Computed values

Calculations on C₇Ta₄Ti₃ in #160 with PET-MAD-S 1.6 (machine-learned potential) yield a VRH shear modulus G of 162.0 GPa, a Hill Young's modulus EH of 398.0 GPa, an elastic modulus C11 of 446.6 GPa, an elastic modulus C12 of 121.5 GPa, an elastic modulus C13 of 163.9 GPa and an elastic modulus C33 of 407.8 GPa.
With HSE, we obtain for the neutral point defect Cd_Zn (site 3 of 3) in Cd₅Se₈Zn₃ in #156 (48-atom simulation cell, with respect to the elemental phases) a formation enthalpy of 0.1 eV.
Calculations on a ThCr2Si2-type Co₂LaP₂(101) slab in #139 (10.6 Å thick film) with GGA-PBEsol yield a net magnetic moment μ of 0.0 μ_B/atom.
With GGA-PBEsol, we obtain for Co4Pt5Ni in P4/mmm a lowest zone-center optical phonon frequency (negative if imaginary) of 49.80 cm⁻¹.
With rVV10, we obtain for a PdV₅(110) slab in #12 (11.4 Å thick film) (remark: doubtful: it includes the strain energy of another functional's geometry) a surface formation energy of 2.7 J/m².
Calculations on CdHgSe₃TeZn₂ in #8 with HSE yield a ΔHf of -0.6 eV atom⁻¹.
Calculations on a Mo₅V₄(110) slab in #139 (12.9 Å thick film) with optB86b-vdW yield an electronic DOS in a window of about ±0.2 eV centered on the Fermi energy of 0.808 states/eV per atom.
With GGA-PBEsol, we obtain for an AgCuLa₂(100) slab in #31 (7.0 Å thick film) an E_vac − EF of 3.2 eV.